Mo4Al3 (I4/mmm), Pb substituting for Al (next to 8 Al and 6 Mo), 1 in 15 by DFT (r2SCAN) => substitution energy E_sub 2.1 eV
HgZnC4N4S4 (No. 1), neutral vacant nitrogen site (Va_{N}), 28-atom supercell, referenced to the pure elements by r2SCAN+D4 => formation enthalpy 2.8 eV
Cu2AsSe2S (No. 36), (010) surface, 7.3 Å thick layer by hybrid DFT (HSE06) => theoretical band gap E_g 0.0 eV
LaPdCuSn2 (Cmme) by SG4 => density of electronic states g(E) within roughly 0.4 eV on either side of the Fermi level 0.456 states/eV per atom
Sc3BC3, film, in (110) orientation,, ~12 Å thick, indexed on the ordered crystal's axes by DFT (r2SCAN) => density of electronic states g(E) within roughly 0.2 eV on either side of the Fermi level 0.188 states/eV per atom
BaIr2 (No. 212), silicon substituting for iridium (Si_{Ir}), 1 out of 16 by hybrid DFT (HSE06) => density of electronic states g(E) within roughly 0.4 eV on either side of the Fermi level 0.429 states/eV per atom
Sr3V2O8 (strontium orthovanadate) (No. 166), copper substituting for vanadium (Cu_{V}), 1 out of 4 by r2SCAN+rVV10 (remark: doubtful: the cell's symmetry or starting geometry may have kept it from a lower structure) => substitution energy E_sub 11.5 eV
SnGe11 (Pm), neutral Ge vacancy (site 4 of 11), 24-atom cell by DFT (PBEsol) (remark: doubtful: a label or description may not fit the structure that was computed) => density of electronic states g(E) within roughly 0.4 eV on either side of the Fermi level 0.221 states/eV per atom